{"formula": "ZrNbC2", "sg": "R-3m", "xc": "PBEsol with the coupling to phonons", "electronic specific heat coefficient γ [mJ/(mol K²)]": 4.49}
{"formula": "Ti3CBi", "sg": "Cmcm", "xc": "r2SCAN+rVV10", "total magnetic moment per atom [μ_B/atom]": 0.00}
{"formula": "Cd6GeO8", "sg": "Fm-3m", "xc": "r²SCAN", "G [GPa]": 52, "modulus of elasticity in tension [GPa]": 139}
{"formula": "Ag6IrF12", "sg": "R-3", "xc": "r²SCAN", "volume [Å³/atom]": 14.9}
{"formula": "NiCr2S4", "sg": "C2/m", "xc": "r²SCAN", "volume [Å³/atom]": 16.1}
{"formula": "ZnGaAlS4", "sg": "I-4", "xc": "r2SCAN+rVV10", "BTE-calculated LTC along the a axis at room temperature using r2SCAN [W/(m·K)]": 11.94, "phonon thermal conductivity along b at room temperature from r²SCAN Boltzmann transport calculations [W/(m·K)]": 11.94, "phonon thermal conductivity along the c axis at room temperature from r2SCAN Boltzmann transport calculations [W/(m·K)]": 15.06, "thermal-conductivity-weighted median phonon mean free path at room temperature from r2SCAN BTE calculations [nm]": 185.9, "isotropic average of the lattice thermal conductivity tensor at room temperature without isotopic disorder (phonon Boltzmann equation, r2SCAN meta-GGA) [W/(m·K)]": 13.34, "relative weight of four-phonon processes in the scattering of heat-conducting phonons at room temperature (r2SCAN Boltzmann transport) [%]": 6.6}
{"formula": "zircon-type yttrium arsenate", "sg": "I41/amd", "xc": "AMSET without the carriers' screening of phonons (r2SCAN's bands fitted to HSE06's, with spin-orbit coupling)", "n-type carrier mobility at 900 K computed with AMSET [cm² V⁻¹ s⁻¹]": 6, "(S²σ)_max (n-type, T = 900 K, AMSET) [μW/(cm K²)]": 2.1, "Seebeck coefficient calculated with AMSET at 900 K and an electron concentration of 10¹⁹ cm⁻³ [μV K⁻¹]": -328, "maximum n-type thermoelectric figure of merit at 900 K for an assumed κ_L": 0.16, "electron drift mobility along the second-best axis at T = 900 K from AMSET [cm² V⁻¹ s⁻¹]": 6, "intrinsic electron–polar-phonon scattering rate at 900 K [per ps]": 550.7}
{"formula": "Be5Te3Se2", "sg": "I-4m2", "xc": "r2SCAN's bands fitted to HSE06's (with spin-orbit coupling)", "HSE06 band gap of the underlying bands, including spin–orbit coupling [eV]": 2.34}
{"formula": "MgCrB4", "sg": "Pbam", "xc": "r²SCAN", "ρ_calc [g/cm3]": 3.67, "formation energy ΔE_cp relative to the most competing phases [meV per atom]": -21, "cohesive energy (E_coh) [eV/atom]": 5.27}
{"formula": "Cs4BaF6", "sg": "R-3c", "xc": "HSE06, on the structure from r2SCAN", "ion-clamped dielectric constant from the HSE06 hybrid functional": 2.18}
{"formula": "rock-salt HfC", "sg": "Fm-3m", "observed": "density 12.7 g/cm³ (face-centred cubic, theoretical density)", "xc": "r²SCAN", "ρ_calc [g/cm3]": 12.66, "formation energy ΔE_cp relative to the most competing phases [meV per atom]": -80, "total DOS at the Fermi energy [per eV per atom]": 0.11}
{"formula": "Y5Se4S", "sg": "R-3m", "xc": "r2SCAN with the coupling to phonons", "r2SCAN Sommerfeld coefficient [mJ/(mol K²)]": 22.10}
{"formula": "MgZr2O5", "sg": "Cmcm", "case": "temperature: 300", "xc": "HSE06", "c-axis κ_l at room temperature obtained by solving the BTE at the HSE06 level [W/(m·K)]": 10.04}
{"formula": "BaIn2I6", "sg": "R3", "case": "wavelength: 400, thickness: 2000, diameter: 80, bias: 5, gap: HSE06, bands: semilocal", "xc": "a photodiode's simulation (drift-diffusion, with HSE06's gap and AMSET on r2SCAN's bands)", "photodiode f_3dB [GHz]": 0.15, "quantum efficiency at a wavelength of 400 nm [%]": 100, "bandwidth × quantum efficiency [GHz]": 0.15, "saturation current density J_sat [A/cm²]": 6.5}
{"formula": "PuRh2Si2", "sg": "I4/mmm", "xc": "r²SCAN", "ρ_calc [g/cm3]": 10.14, "formation energy ΔE_cp relative to the most competing phases [meV per atom]": -74, "cohesive energy (E_coh) [eV/atom]": 5.74, "total DOS at the Fermi energy [per eV per atom]": 0.52}
{"formula": "Mo2Si", "sg": "I4/mcm", "case": "(101) surface", "xc": "r²SCAN", "vacuum work function [eV]": 4.28}